1. PSTh (P4/nmm, tetragonal): DFT-r2SCAN V/N 21.6 A^3/atom
2. TiSnSe2S2 (P3m1), 4 + 4 superlattice: PBE+D3(BJ) enthalpy of formation -0.80 eV per atom
3. TiSiO4 (Cmmm): DFT-r2SCAN direction-averaged hole mass m_h (harmonic mean) 1.839 mₑ
4. MoReS2TeSe (Pm), 1 + 1 superlattice: LDA (VWN) density of states within about 0.4 eV of the Fermi energy 0.422 states/eV per atom